Calculated properties

| Formula | Space group | Case | Method | Remark | ⁶⁹Ga isotropic hyperfine coupling [MHz] | Ga-69 dipolar hyperfine constant A<sub>dip</sub> (A∥ = A<sub>iso</sub> + 2A_dip) [MHz] |
|---|---|---|---|---|---|---|
| wurtzite GaN | P63mc | In on Ga's site next to a vacancy of Ga, charge -1, spin 1, about Cs symmetry, nucleus: Ga with 4 N at 1.92 to 1.95 Å, 1.92 Å from the atom with the most spin, mean of 2 alike | PBEsol on HSE06 geometries | the isotropic part lacks core polarization | -40.9 | 0.65 |